compound & symmetry & method & net spin moment [μ_B/atom] \\
\hline
Mg3Zn5O8 & P3m1 & HSE06 & 0.00 \\
ScZrTc3Ru & P63mc & r2SCAN & 0.00 \\